{"formula": "aqueous conversion of [Co(C2H3O2)(OH)(H2O)4] (octahedral, quartet, ligand bound by 1 carboxyl O) to [Co(C2H3O2)(OH)(H2O)2] (tetrahedral, quartet, ligand bound by 1 carboxyl O)", "case": "balanced by liquid water; ligand, in any protonation state: acetate", "xc": "ωB97M-V/SMD//B3LYP-D4 with 12 explicit outer waters and a learned potential's vibrations", "remark": "not checked against measurements; unsure by about 10 kJ/mol", "ΔG°(25 °C) [kJ mol⁻¹]": 36.0}
{"formula": "aqueous conversion of [Co(C3H6NO2)(H2O)4]⁺ (octahedral, quartet, ligand bound by 1 amine N and 1 carboxyl O) to [Co(C3H6NO2)(H2O)3]⁺ (trigonal bipyramidal, quartet, ligand bound by 1 amine N and 1 carboxyl O)", "case": "balanced by liquid water; ligand, in any protonation state: β-alaninate", "xc": "LC-ωPBE-D3(BJ)/SMD//B3LYP-D4 with no outer waters", "remark": "not checked against measurements", "ΔG°(25 °C) [kJ mol⁻¹]": 10.9}
{"formula": "aqueous conversion of [Ru(C2H3O3)(H2O)4]²⁺ (octahedral, doublet, ligand bound by 1 alcohol OH and 1 carboxyl O, protonated at coordinated alcohol O) to [Ru(C2H4O3)(OH)(H2O)4]²⁺ (octahedral, doublet, ligand bound by 1 carboxyl O, protonated at alcohol O and carboxyl O)", "case": "balanced by liquid water; ligand, in any protonation state: glycolate", "xc": "LC-ωPBE-D3(BJ)/SMD//B3LYP-D4 with no outer waters", "remark": "not checked against measurements", "ΔG°(25 °C) [kJ mol⁻¹]": 33.5}
{"formula": "the aqueous conversion of [Ru(HO2)(OH)4(H2O)]⁻ (octahedral, triplet, ligand bound by 1 O, protonated at O) to [Ru(O2)(OH)3(H2O)]⁻ (trigonal bipyramidal, singlet, ligand bound by 1 O)", "case": "balanced by liquid water; ligand, in any protonation state: peroxide", "xc": "ωB97M-V/SMD//B3LYP-D4 with no outer waters", "remark": "not checked against measurements", "ΔG°(25 °C) [kJ mol⁻¹]": 19.7}
{"formula": "the aqueous conversion of [Hf(H3SiO4)(OH)4(H2O)]⁻ (octahedral, singlet, ligand bound by 1 O, protonated at O ×3) to [Hf(H3SiO4)(OH)4]⁻ (trigonal bipyramidal, singlet, ligand bound by 1 O, protonated at O ×3)", "case": "balanced by liquid water; ligand, in any protonation state: silicate", "xc": "PBE0-D3(BJ)/SMD//B3LYP-D4 with no outer waters", "remark": "not checked against measurements", "ΔG°(25 °C) [kJ mol⁻¹]": 2.6}
{"formula": "aqueous conversion of [Mn(C3H4N2)(OH)(H2O)4]⁺ (octahedral, sextet, ligand bound by 1 ring N, protonated at ring N) to [Mn(C3H3N2)(H2O)5]⁺ (octahedral, sextet, ligand bound by 1 ring N)", "case": "balanced by liquid water; ligand, in any protonation state: pyrazole", "xc": "ωB97M-V/SMD//B3LYP-D4 with 12 explicit outer waters and a learned potential's vibrations", "remark": "not checked against measurements; unsure by about 10 kJ/mol", "ΔG°(25 °C) [kJ mol⁻¹]": 12.0}
{"formula": "the aqueous conversion of [AgCl(H2O)2] (distorted T-shaped, singlet) to [AgCl(H2O)] (linear, singlet)", "case": "balanced by liquid water", "xc": "LC-ωPBE-D3(BJ)/SMD//B3LYP-D4 with no outer waters", "remark": "not checked against measurements", "ΔG°(25 °C) [kJ mol⁻¹]": -6.4}
{"formula": "aqueous conversion of [In(C2H4NO2)2(H2O)2]⁺ (octahedral, singlet, ligand bound by 2 amine N and 2 carboxyl O) to [In(C2H4NO2)(C2H5NO2)(OH)(H2O)2]⁺ (octahedral, singlet, ligand bound by 1 amine N and 2 carboxyl O, protonated at amine N)", "case": "balanced by liquid water; ligand, in any protonation state: glycinate", "xc": "r²SCAN-D4/SMD//B3LYP-D4 with no outer waters", "remark": "not checked against measurements", "ΔG°(25 °C) [kJ mol⁻¹]": 11.4}